According to rev-vdW-DF2, La$_2$PdCu (Amm2) (remark: doubtful: it includes the strain energy of another functional's geometry) has a ΔH$_f$ of -0.49 eV/atom. According to WC, CuTl$_2$PS$_2$ (I$\bar{4}$m2) has a ΔH$_f$ of -0.07 eV/atom. At the TPSS level, In$_5$GaP$_5$Bi (Pmm2) (remark: doubtful: it includes the strain energy of another functional's geometry) shows a ΔH$_f$ of -0.13 eV/atom. At the SevenNet-l3i5 (machine-learned potential) level, Mn2Al2SiGe (Imma) shows a ΔH$_f$ of -0.29 eV/atom. At the SevenNet-l3i5 (machine-learned potential) level, Au$_2$CdSiSeTe$_3$ (Cm) shows a ΔH$_f$ of -0.18 eV/atom. At the DFT-HSE06 level, GaY$_2$ScN$_4$ (Cm) shows a ΔH$_f$ of -1.35 eV/atom. At the DFT (LDA) level, MgMn$_4$Sn (F$\bar{4}$3m) shows a ΔH$_f$ of 0.16 eV/atom. At the WC level, delafossite CuScO$_2$ (R$\bar{3}$m) (remark: doubtful: it includes the strain energy of another functional's geometry) shows a ΔH$_f$ of -2.48 eV/atom.